Simulation summary

Crystal; System; Functional; Remark; log10 of the reactive uptake coefficient at 300 °C, excluding site blocking by the layer
elementary step AlCl3* → AlCl2* + Cl* on Al3Ta(110) (Al termination) with CH3O pre-adsorbed at 8.6 per nm²; in-plane cell area 1.4 nm²; harmonic transition-state theory on rev-vdW-DF2; "this method missed its lab check on clean surfaces' barriers; the saddle has no imaginary mode on a rigid slab; the surface itself rearranges; counts from the reactant's rearranged layer; the top may be too high, as its layer is in a higher form than the reactant's; may be too fast, as any rise to the separated fragments isn't counted"; -14.9
elementary step TiF4* → TiF3* + F* on Al3Ti(110) (Al termination) with CH3 pre-adsorbed at 7.1 per nm²; in-plane cell area 1.4 nm²; harmonic transition-state theory on optB88-vdW//rev-vdW-DF2; "the same calculation in rev-vdW-DF2 missed its lab check on clean surfaces' barriers; the layer has a lower arrangement that the search missed; counts from the reactant's rearranged layer; the top may be too high, as its layer is in a higher form than the reactant's; the search may have missed a lower arrangement of the layer; the layer is metastable; may be too fast, as any rise to the separated fragments isn't counted"; -4.3
the reaction Ir(EtCp)(chd)* → Ir(cyclo[C(CHCH3)CHCHCHCH])(chd)* + H* on Ir(211) precovered with 7.7 CO per nm²; 1.82 nm² cell, chd: 1,3-cyclohexadiene; harmonic transition-state theory on RPBE//rev-vdW-DF2; "the barrier may be far too high, as the path may not begin at the reactant's lowest pose; may be too fast, as any rise to the separated fragments isn't counted"; -51.8
reaction Ru(acac)3* → Ru(acac)2* + acac* on Al-terminated RuAl(100) precovered with 2.5 CH3 per nm²; 1.61 nm² cell, acac: acetylacetonate; harmonic transition-state theory on rev-vdW-DF2; "this method missed its lab check on clean surfaces' barriers; any barrier to entering the layer is left out; DFT didn't follow the whole path; may be too fast, as any rise to the separated fragments isn't counted"; 0.0
dissociation of adsorbed NH3 into adsorbed NH2 and H on the Ru(0001) surface precovered with 1.9 MeCp ligands per nm²; in-plane cell area 1.59 nm²; harmonic transition-state theory on rev-vdW-DF2; "this method missed its lab check on clean surfaces' barriers; any barrier to entering the layer is left out"; -3.2
reaction Rh(MeCp)(chd)* → Rh(chd)* + (MeCp)* on Rh(211) precovered with 1.7 (MeCp) per nm²; 1.78 nm² cell, chd: 1,3-cyclohexadiene; harmonic transition-state theory on r2SCAN+rVV10//rev-vdW-DF2; "the same calculation in rev-vdW-DF2 missed its lab check on clean surfaces' barriers; the layer has a lower arrangement that the search missed; the barrier may be far too high, as the top wasn't joined to the reactant; no saddle, as the path falls straight to the products; the slab's lower magnetic state isn't used; may be too fast, as any rise to the separated fragments isn't counted"; 0.0
the reaction Co(tmeda)Cl2* → Co(CH3N(CH3)CH2CHN(CH3)CH3)Cl2* + H* on Si-terminated CoSi2(111) precovered with 5.4 CH3 per nm²; 1.49 nm² cell, tmeda: tetramethylethylenediamine; harmonic transition-state theory on r2SCAN+rVV10//rev-vdW-DF2; "the same calculation in rev-vdW-DF2 missed its lab check on clean surfaces' barriers; the surface itself rearranges; any barrier to entering the layer is left out; only an estimate, as no saddle converged; may be too fast, as any rise to the separated fragments isn't counted"; -4.0
reaction Si2H6* → 2 SiH3* on Si-terminated IrSi(011) (axes b < a < c) precovered with 2.5 CH2CHCH2 per nm²; in-plane cell area 1.57 nm²; harmonic transition-state theory on optB88-vdW//rev-vdW-DF2; "the same calculation in rev-vdW-DF2 missed its lab check on clean surfaces' barriers; the path may rise further; any barrier to entering the layer is left out; only an estimate, as no saddle converged"; -3.9
*HCOOH → *HCOO + *H on CH2CHCH2*-precovered Mo(110), 2.7 CH2CHCH2* nm⁻²; in-plane cell area 1.12 nm²; harmonic transition-state theory on RPBE//rev-vdW-DF2; "any barrier to entering the layer is left out; further bonds break past the saddle"; -4.2
surface step Si2Cl6* → SiCl2SiCl3* + Cl* on the Ni termination of δ-Ni2Si(100) (cell axes b < a < c) covered beforehand with 3.8 CO per nm²; in-plane cell area 1.05 nm²; harmonic transition-state theory on r2SCAN+rVV10//rev-vdW-DF2; "the same calculation in rev-vdW-DF2 missed its lab check on clean surfaces' barriers; the layer rearranges into a higher form than its reference, and a lower one may exist; any barrier to entering the layer is left out; DFT didn't follow the whole path; may be too fast, as any rise to the separated fragments isn't counted"; -3.4
reaction Ti(CH3CH(CH3)O)4* → Ti(CH3CH(CH3)O)3* + CH3CH(CH3)O* on Si-terminated C54-TiSi2(111) precovered with 7.7 Cl per nm²; in-plane cell area 1.82 nm²; harmonic transition-state theory on r2SCAN+rVV10//rev-vdW-DF2; "the same calculation in rev-vdW-DF2 missed its lab check on clean surfaces' barriers; the surface itself rearranges; the layer rearranges into a higher form than its reference, and a lower one may exist; may include a further rebuilding of the surface; any barrier to entering the layer is left out; may be too fast, as any rise to the separated fragments isn't counted"; -12.6
the reaction SiH2I2* → SiHI2* + H* on Ru/Si-terminated CsCl-type RuSi(110) precovered with 7.2 Cl per nm²; 0.97 nm² cell; harmonic transition-state theory on RPBE//rev-vdW-DF2; "the surface itself rearranges; the layer rearranges into a higher form than its reference, and a lower one may exist; any barrier to entering the layer is left out"; -22.8
the reaction SiH2Cl2* → SiHCl2* + H* on Co/Si-terminated CoSi(100) precovered with 8.5 Cl per nm²; 1.17 nm² cell; harmonic transition-state theory on optB88-vdW//rev-vdW-DF2; "the same calculation in rev-vdW-DF2 missed its lab check on clean surfaces' barriers; the surface itself rearranges; getting through the layer probably has a higher barrier"; -10.9
elementary step TaBr5* → TaBr4* + Br* on TaSi2(10-12) (Si termination) with CH3 pre-adsorbed at 6.5 per nm²; in-plane cell area 1.53 nm²; harmonic transition-state theory on optB88-vdW//rev-vdW-DF2; "the same calculation in rev-vdW-DF2 missed its lab check on clean surfaces' barriers; the saddle has no imaginary mode on a rigid slab; the surface itself rearranges; the layer rearranges into a higher form than its reference, and a lower one may exist; getting through the layer probably has a higher barrier; may be too fast, as any rise to the separated fragments isn't counted"; -4.4
SiH2Cl2* → SiH2Cl* + Cl* step on a NiSi(111) slab with Ni/Si termination and 1.9 Me-amd per nm² already adsorbed; 1.54 nm² cell, Me-amd: N,N'-dimethylacetamidinate; harmonic transition-state theory on optB88-vdW//rev-vdW-DF2; "the same calculation in rev-vdW-DF2 missed its lab check on clean surfaces' barriers; the search may have missed a lower arrangement of the layer; getting through the layer probably has a higher barrier; an earlier saddle may be higher"; 0.0
SiH3Cl(ads) → SiH2Cl(ads) + H(ads) on MoSi2(112) (tetragonal, Si termination, Br precoverage 6.5 nm⁻²); in-plane cell area 1.24 nm²; harmonic transition-state theory on rev-vdW-DF2; "this method missed its lab check on clean surfaces' barriers; the layer has a lower arrangement that the search missed; the barrier may be too high, as the path starts above the reactants' lowest state; the surface itself rearranges; the layer rearranges into a higher form than its reference, and a lower one may exist"; -9.6
ScI3* dissociation to ScI2* and I* on the Al/Sc-terminated Al3Sc(111) surface at a preadsorbed CH3CH(CH2)CH3 coverage of 3.4 nm⁻²; in-plane cell area 1.16 nm²; harmonic transition-state theory on r2SCAN+rVV10//rev-vdW-DF2; "the same calculation in rev-vdW-DF2 missed its lab check on clean surfaces' barriers; the barrier may be too high, as the path starts above the reactants' lowest state; the saddle has no imaginary mode on a rigid slab; the layer rearranges into a higher form than its reference, and a lower one may exist; any barrier to entering the layer is left out; may be too fast, as any rise to the separated fragments isn't counted"; -0.1
reaction SiH4* → SiH3* + H* on Si-terminated MnP-type RhSi(011) (axes b < a < c) precovered with 4.4 PF3 per nm²; in-plane cell area 1.58 nm²; harmonic transition-state theory on r2SCAN+rVV10//rev-vdW-DF2; "the same calculation in rev-vdW-DF2 missed its lab check on clean surfaces' barriers; any barrier to entering the layer is left out; no saddle was found on the path"; -0.1
Si3H8(a) → SiH3SiH2(a) + SiH3(a) on Si-terminated NbSi2(10-12) with 7.8 adsorbed CH3 per nm²; in-plane cell area 1.53 nm²; harmonic transition-state theory on rev-vdW-DF2; "this method missed its lab check on clean surfaces' barriers; the saddle has no imaginary mode on a rigid slab; the surface itself rearranges; the layer rearranges into a higher form than its reference, and a lower one may exist; may include a further rebuilding of the surface; further bonds break past the saddle"; -12.6
decomposition of surface-bound SiH2I2 to surface-bound SiH2I and I on Si-terminated Mo3Si(110) bearing an I precoverage of 5.9 per nm²; in-plane cell area 1.35 nm²; harmonic transition-state theory on rev-vdW-DF2; "this method missed its lab check on clean surfaces' barriers; any barrier to entering the layer is left out; only an estimate, as no saddle converged"; -16.1
reaction Al(C2H5)3* → Al(C2H5)2* + C2H5* on Al/Rh-terminated RhAl(110) precovered with 3.0 CH2CHCH2 per nm²; in-plane cell area 1.01 nm²; harmonic transition-state theory on rev-vdW-DF2; "this method missed its lab check on clean surfaces' barriers; the barrier may be too high, as the path starts above the reactants' lowest state; no saddle was found on the path; may be too fast, as any rise to the separated fragments isn't counted"; -2.3
the reaction Si3H8* → SiH3SiHSiH3* + H* on Si-terminated PtSi(011) (axes b < a < c) precovered with 5.1 F per nm²; 1.58 nm² cell; harmonic transition-state theory on r2SCAN+rVV10//rev-vdW-DF2; "the same calculation in rev-vdW-DF2 missed its lab check on clean surfaces' barriers; any barrier to entering the layer is left out"; -3.4
reaction Ni(dmap)2* → Ni(CH3N(CH3)CH2C(CH3)O)(dmap)* + H* on Al/Ni-terminated NiAl(110) precovered with 4.9 Al(CH3) per nm²; 1.64 nm² cell, dmap: 1-dimethylamino-2-propoxide; harmonic transition-state theory on optB88-vdW//rev-vdW-DF2; "the same calculation in rev-vdW-DF2 missed its lab check on clean surfaces' barriers; the barrier may be too high, as the path starts above the reactants' lowest state; any barrier to entering the layer is left out"; -2.6